{"formula": "MgAg2Cd", "sg": "Fm-3m", "case": "(1 1 0) face, t_film = 4.7 Å", "xc": "r²SCAN", "work function φ [eV]": 3.98}
{"formula": "TiTa2Nb2N5", "sg": "C2/m", "case": "(1 0 0) face, t_film = 13.9 Å", "xc": "GGA-PBE", "work function φ [eV]": 3.32}
{"formula": "TiTaAl4", "sg": "Amm2", "case": "(0 1 0) face, t_film = 3.9 Å", "xc": "GGA-PBE", "work function φ [eV]": 4.16}
{"formula": "B11 TiCu", "case": "(0 0 1) face, t_film = 11.8 Å", "xc": "GGA-PBE", "work function φ [eV]": 4.15}
{"formula": "AuGa2", "sg": "Fm-3m", "case": "(1 1 1) face, t_film = 10.7 Å", "xc": "GGA-PBE", "work function φ [eV]": 4.17}
{"formula": "gamma′-NbCo3", "case": "(1 1 1) face, t_film = 4.1 Å", "xc": "GGA-PBE", "work function φ [eV]": 4.62}
{"formula": "Ni2Ga3", "sg": "P-3m1", "case": "(0001) face, t_film = 4.9 Å", "xc": "GGA-PBE", "work function φ [eV]": 4.59}
{"formula": "NaY2ScS4", "sg": "C2/m", "case": "(0 1 0) face, t_film = 9.7 Å", "xc": "GGA-PBE", "work function φ [eV]": 2.59}
{"formula": "CuAuSn", "sg": "I4/mmm", "case": "(001) surface, 13.0 Å film", "xc": "GGA-PBE", "work function φ [eV]": 4.49}
{"formula": "fluorite-type NiSi2", "case": "(1 1 0) face, t_film = 3.8 Å", "xc": "GGA-PBE", "work function φ [eV]": 4.51, "experiment": "NiSi2 (Fm-3m): work function = 5.03 eV"}
{"formula": "Ta3Ge4Si2", "sg": "C222", "case": "(0 0 1) face, t_film = 20.0 Å", "xc": "GGA-PBEsol", "work function φ [eV]": 4.41}
{"formula": "HfZrN", "sg": "Pmn21", "case": "(1 0 0) face, t_film = 8.1 Å", "xc": "GGA-PBE", "work function φ [eV]": 3.21}
{"formula": "TiSnSe", "sg": "P3m1", "case": "(11-20) face, t_film = 5.0 Å", "xc": "GGA-PBEsol", "work function φ [eV]": 4.15}
{"formula": "HfSeTe", "sg": "P2/m", "case": "2D sheet, N = 2 layers", "xc": "LAK", "work function φ [eV]": 4.79}
{"formula": "Al2Cu", "sg": "Immm", "case": "(1 1 0) face, t_film = 4.5 Å", "xc": "GGA-PBE", "work function φ [eV]": 4.27}
{"formula": "MoGeSi", "sg": "C2/m", "case": "(1 1 0) face, t_film = 12.0 Å", "xc": "GGA-PBEsol", "work function φ [eV]": 4.95}